Computed values

MgAg2SiS4 in I-42m by HSE06 -> lowest ω_opt(Γ) (< 0 if imaginary) 54.73 1/cm
IrNiCu in I4mm, at a pressure of 7.5 GPa by r²SCAN -> relative volume variation -2.951 %
ordered YSb0.5As0.5 in P4/mmm by GGA-PBEsol -> bulk modulus B_0 73 GPa
BaLa2Ir in R3m by r²SCAN -> E_f -0.50 eV per atom
Al3BP3As in Pmm2, -0.5% biaxial strain in the (001) plane by GGA-PBEsol (remark: without LO-TO splitting) -> top zone-centre optical mode 645 1/cm
Na2Ta2SeS3 in P3m1 by GGA-PBEsol -> Debye temperature Θ_D from the average sound velocity 351.2 K
Ba3SiSe4O in R3m by r²SCAN -> maximum phonon frequency at Γ (simulation cell) 882.9 1/cm
Mg3CdO4 in P-43m by SevenNet-0 (machine-learned potential) -> E_f -2.22 eV per atom